When TaTiC (P-3m1) is calculated with MACE-MPA-0 (machine-learned potential), the heat of formation is -0.64 eV per atom. When CoCuSi₂ (Pmc2₁) (under biaxial strain of +1% in the (001) plane) is calculated with DFT-PBE, the average DOS within approximately ±0.2 eV of the Fermi level is 0.311 states/eV per atom. When IrCu (P4/mmm) is calculated with DFT-PBEsol, the average DOS within approximately ±0.2 eV of the Fermi level is 1.486 states/eV per atom, the ⟨vF⟩ is 3.513 10⁵ m/s, the shear modulus (VRH average) is 82.15 GPa, the VRH Young's modulus is 223.0 GPa, the elastic stiffness constant C11 is 406.0 GPa and the elastic stiffness constant C12 is 207.3 GPa. We ran DFT-PBE on HfSiN₂ (P4/mmm) and found that its average DOS within approximately ±0.2 eV of the Fermi level is 0.399 states/eV per atom, its ⟨vF⟩ is 7.315 10⁵ m/s, its shear modulus (VRH average) is 65.66 GPa, its VRH Young's modulus is 177.4 GPa, its elastic stiffness constant C11 is 344.2 GPa and its elastic stiffness constant C12 is 145.1 GPa. We ran vdW-DF-cx on WRuN (P4/nmm) (+1.2% uniaxial strain along [100]) and found that its average DOS within approximately ±0.2 eV of the Fermi level is 0.706 states/eV per atom. When ordered CaGa₀.₅In₀.₅ (Amm2) is calculated with PET-OMAD-S (machine-learned potential), the shear modulus (VRH average) is 22.64 GPa, the VRH Young's modulus is 55.63 GPa, the Voigt-Reuss-Hill Poisson ratio ν_VRH is 0.229, the speed of sound (longitudinal, polycrystalline) is 3.985 km/s, the speed of sound (shear waves, polycrystal) is 2.363 km/s and the θD from the mean sound velocity is 259.4 K. We ran PET-OMAD-S (machine-learned potential) on PtPdSi₂ (Pmc2₁) (+3% [010]/[100] shear strain) and found that its ΔE vs. the undeformed cell is 3.064 meV per atom and its shearing stress is 2.270 GPa. When InGaAl2N4 (P3m1) (-1% biaxial strain in the (11-20) plane) is calculated with DFT-PBEsol, the conduction-band effective mass is 0.23 mₑ.